Computed values

Q: What does r2SCAN+rVV10 give for cubic ZnIr$_2$Te$_4$ in Fd$\bar{3}$m, #227 (remark: without LO-TO splitting)?
A: The top zone-centre optical mode is 209 cm⁻¹.

Task: estimate the r2SCAN+rVV10 result for In2S5 in Cc (at 300 K).
Answer: third-order anharmonic force in classically sampled thermal configurations as a percent of the harmonic force 19, four-phonon scattering as a percentage of all scattering of heat-carrying phonons 23 and percentage contribution of tunneling to thermal conductivity 21

Task: estimate the r2SCAN + SOC result for pavonite (AgBi$_3$S$_5$) (remark: The undoped crystal's own electrons and holes change the coefficient by 10 μV/K or more up to 10¹⁹ per cm³ at 600 K and up to 10²⁰ at 900 K, and the second set's often at heavier doping and lower temperature too. Those values, of which some even have their sign reversed, hang on the gap, and on giving electrons and holes the same relaxation time. r2SCAN usually makes a gap too narrow. HSE06 gives these bands a gap of 0.64 eV).
Answer: Seebeck coefficient along the most conductive principal axis at 300 K without doping -304 μV/K, Seebeck coefficient along the most conductive principal axis at 600 K without doping -180 μV/K, Seebeck coefficient along the most conductive principal axis at 900 K without doping -139 μV/K, undoped Seebeck coefficient along the second-best conducting direction at 300 K 34 μV/K, undoped Seebeck coefficient along the second-best conducting direction at 600 K 61 μV/K and undoped Seebeck coefficient along the second-best conducting direction at 900 K 58 μV/K

Task: estimate the HSE06 + SOC result for tetragonal AgCd$_2$GaO$_4$ in I$\bar{4}$2m, #121.
Answer: thermopower S (undoped, a direction, 600 K) -670 μV/K, thermopower S (undoped, a direction, 900 K) -445 μV/K, thermopower S (undoped, c direction, 600 K) -859 μV/K and thermopower S (undoped, c direction, 900 K) -570 μV/K